At the r²SCAN+rVV10 level, a neutral missing S atom in MnCdS2 in R3m shows a neutral vacancy formation energy E_f for the highest-electronegativity element of 2.67 eV and a net magnetic moment of the vacancy supercell relative to the pristine supercell of 0.00 Bohr magnetons.